Simulation summary

Sr₂AuTe in Cmcm / r2SCAN+rVV10 / spin polarization of the current (negative for minority spin): 0.00 % / rms group velocity of electrons at the Fermi energy: 4.98 10⁵ m/s / minimum plasma energy ħω_p over all directions: 0.84 eV / ρλ product: 32.2 10⁻¹⁶ Ω m² / resistivity times electron mean free path along the axis where the product is smallest: 20.6 10⁻¹⁶ Ω m² / worst-axis ρλ product: 266.7 10⁻¹⁶ Ω m²
KTi₆Bi₂ in P4/mmm / DFT-r2SCAN / spin polarization of the current (negative for minority spin): -2 % / minimum plasma energy ħω_p over all directions: 1.89 eV / free-carrier plasma frequency along the direction where it is highest: 2.09 eV / ρλ product: 29.1 10⁻¹⁶ Ω m² / resistivity times electron mean free path along the axis where the product is smallest: 25.4 10⁻¹⁶ Ω m² / worst-axis ρλ product: 41.1 10⁻¹⁶ Ω m²
ordered Ta₀.₇₅Nb₀.₂₅C in R3̄m / DFT-r2SCAN / spin polarization of the current (negative for minority spin): 0.00 % / minimum plasma energy ħω_p over all directions: 7.16 eV / free-carrier plasma frequency along the direction where it is highest: 7.67 eV / ρλ product: 8.0 10⁻¹⁶ Ω m² / resistivity times electron mean free path along the axis where the product is smallest: 7.7 10⁻¹⁶ Ω m² / worst-axis ρλ product: 8.7 10⁻¹⁶ Ω m²
Rb₄Pt in Cmcm / r2SCAN+rVV10 / spin polarization of the current (negative for minority spin): 0.00 % / rms group velocity of electrons at the Fermi energy: 5.44 10⁵ m/s / minimum plasma energy ħω_p over all directions: 1.67 eV / ρλ product: 39.1 10⁻¹⁶ Ω m² / resistivity times electron mean free path along the axis where the product is smallest: 28.3 10⁻¹⁶ Ω m² / worst-axis ρλ product: 84.6 10⁻¹⁶ Ω m²
ReMnB₂ in Amm2 / DFT-r2SCAN / spin polarization of the current (negative for minority spin): 0.00 % / minimum plasma energy ħω_p over all directions: 3.80 eV / free-carrier plasma frequency along the direction where it is highest: 4.01 eV / ρλ product: 13.6 10⁻¹⁶ Ω m² / resistivity times electron mean free path along the axis where the product is smallest: 13.4 10⁻¹⁶ Ω m² / worst-axis ρλ product: 13.8 10⁻¹⁶ Ω m²
KBa₃Ti₂Ta₂O₁₂ in P4̄m2 / DFT-r2SCAN / spin polarization of the current (negative for minority spin): 0.00 % / minimum plasma energy ħω_p over all directions: 2.47 eV / free-carrier plasma frequency along the direction where it is highest: 2.47 eV / ρλ product: 31.0 10⁻¹⁶ Ω m² / resistivity times electron mean free path along the axis where the product is smallest: 31.0 10⁻¹⁶ Ω m² / worst-axis ρλ product: 31.0 10⁻¹⁶ Ω m²
ordered Hf₁.₅Ti₀.₅Ni in Fd3̄m / DFT-r2SCAN / spin polarization of the current (negative for minority spin): 0.00 % / minimum plasma energy ħω_p over all directions: 2.21 eV / free-carrier plasma frequency along the direction where it is highest: 2.21 eV / ρλ product: 23.7 10⁻¹⁶ Ω m² / resistivity times electron mean free path along the axis where the product is smallest: 23.7 10⁻¹⁶ Ω m² / worst-axis ρλ product: 23.7 10⁻¹⁶ Ω m²
Ge₄S₅ in C2/m / r2SCAN+rVV10 / spin polarization of the current (negative for minority spin): 0.00 % / rms group velocity of electrons at the Fermi energy: 4.89 10⁵ m/s / minimum plasma energy ħω_p over all directions: 2.55 eV / ρλ product: 25.2 10⁻¹⁶ Ω m² / resistivity times electron mean free path along the axis where the product is smallest: 21.3 10⁻¹⁶ Ω m² / worst-axis ρλ product: 37.3 10⁻¹⁶ Ω m²
Sc₂OsC₂ in Pnma / r2SCAN+rVV10 / spin polarization of the current (negative for minority spin): 0.00 % / rms group velocity of electrons at the Fermi energy: 2.68 10⁵ m/s / minimum plasma energy ħω_p over all directions: 2.07 eV / ρλ product: 20.1 10⁻¹⁶ Ω m² / resistivity times electron mean free path along the axis where the product is smallest: 13.3 10⁻¹⁶ Ω m² / worst-axis ρλ product: 32.0 10⁻¹⁶ Ω m²
Sc₁₃Os₃Te₈ in P4̄n2 / r2SCAN+rVV10 / spin polarization of the current (negative for minority spin): 0.00 % / rms group velocity of electrons at the Fermi energy: 1.47 10⁵ m/s / minimum plasma energy ħω_p over all directions: 0.70 eV / ρλ product: 71.7 10⁻¹⁶ Ω m² / resistivity times electron mean free path along the axis where the product is smallest: 61.3 10⁻¹⁶ Ω m² / worst-axis ρλ product: 108.4 10⁻¹⁶ Ω m²
YZr₃N₄ in Pm3̄m / DFT-r2SCAN / spin polarization of the current (negative for minority spin): 0.00 % / minimum plasma energy ħω_p over all directions: 7.27 eV / free-carrier plasma frequency along the direction where it is highest: 7.27 eV / ρλ product: 9.0 10⁻¹⁶ Ω m² / resistivity times electron mean free path along the axis where the product is smallest: 9.0 10⁻¹⁶ Ω m² / worst-axis ρλ product: 9.0 10⁻¹⁶ Ω m²
TaMo in Imma / DFT-r2SCAN / spin polarization of the current (negative for minority spin): 0.00 % / minimum plasma energy ħω_p over all directions: 5.62 eV / free-carrier plasma frequency along the direction where it is highest: 7.06 eV / ρλ product: 8.8 10⁻¹⁶ Ω m² / resistivity times electron mean free path along the axis where the product is smallest: 7.6 10⁻¹⁶ Ω m² / worst-axis ρλ product: 11.1 10⁻¹⁶ Ω m²